{"formula": "monoclinic P21/c Hf0.5Zr0.5O2 with 6.25% cation-site K doping and 4.69% of O sites vacant for charge compensation", "case": "fully relaxed, single Hf15Zr15K2O61 SQS", "xc": "DFT (r2SCAN)", "mean static dielectric constant at fixed strain": 18.4, "smallest eigenvalue of the static εr tensor at zero strain change": 15.8, "middle eigenvalue of the static dielectric tensor at fixed strain": 19.6, "highest principal static relative permittivity at constant strain": 19.8}